First-principles data

[PBEsol] Ba4MgIn3 [R-3m]: bulk modulus B = 24 GPa
[LDA] Nb2Se [P4/nmm], +2% biaxial strain in the (001) plane: DOS near EF (about ±0.2 eV) = 0.609 states/eV per atom
[LDA] Co2Ni3Pt3Al4 [Pm]: net magnetization = 0.2 μ_B/atom
[SevenNet-0+D3(BJ) (machine-learned potential)] SrLa2Te2F4 [I4/mmm] (remark: without LO-TO splitting): highest-frequency Γ mode without LO–TO splitting = 301 cm-1
[N12] Sr2AuP [R3m] (remark: doubtful): average electronic part of the relative permittivity = 9.582, n_avg (long-wavelength limit, mean over directions) = 3.095
[HSE06] Hg2Mn2STe3 [Pmmm]: computed energy band gap = 0.0 eV
[r2SCAN] Ag2CuSiTe4 [I-42m]: density = 5.921 g/cm³, average nearest-neighbor distance = 2.606 Å, a-axis lattice constant = 5.940 Å, cell parameter along the c axis = 13.00 Å, average distance from the Cu site to its 4 nearest neighbors = 2.575 Å
[r2SCAN] CsSnH [P21/m]: me* = 0.20 m_0
[CAM-B3LYP] In5As2Sb3 [Imm2]: computed minimum direct energy gap = 2.086 eV; vs expt.: InAs0.4Sb0.6 (alloy, F-43m): optical gap = 0.1 eV (298 K, approximate composition of gap minimum; may be raised by Moss-Burstein shift, optical absorption)
[r2SCAN] Ta2Mo5Co [Pmmm], in the W2Mo5Co lattice: DOS near EF (about ±0.2 eV) = 0.493 states/eV per atom, spin polarization near the Fermi level = 3.84 %, maximum spin magnetic moment on a single atom = 1.608 Bohr magnetons
[PBEsol] KNa2AgO2 [I4/mmm]: computed minimum direct energy gap = 2.311 eV
[MS2] Sc5Ag4Cd [P4/mmm]: DOS near EF (about ±0.2 eV) = 0.761 states/eV per atom
[HSE06] KNaUCl6 [Cm]: computed energy band gap = 3.2 eV
[r2SCAN] La2SbSe [P4/mmm]: mean atomic volume = 32 Å³ per atom
[r2SCAN] BaMgCu [P4/nmm], -2% biaxial strain in the (001) plane: a-axis lattice constant = 4.267 Å, cell parameter along the c axis = 9.858 Å, density = 4.167 g/cm³, average nearest-neighbor distance = 2.926 Å, shortest bond length from Mg to its first coordination sphere = 2.713 Å, maximum first-shell Mg–neighbour separation r_max = 3.017 Å
[LDA] LuOs2Ge2 [I4/mmm]: ΔHf = -0.3 eV atom⁻¹